Simulation summary

Crystal & Case & Theory & Remark & ¹¹⁵In NQCC (C_Q) [MHz] \\
\hline
low-density a-InGaZnO$_4$ (ρ = 5.24 g/cm³) & In atom (bonded to 6 O; 3.95 Å from the defect) at interstitial H (charge -1; as H on metal; nearest metals Ga at 1.6 Å, Zn at 1.7 Å, In at 3.3 Å, Ga at 3.4 Å and In at 3.4 Å) & LAK on r2SCAN geometries & such values missed their lab check, which had only other elements; a learned potential made the glass; usually not the lowest form at this charge & -323 \\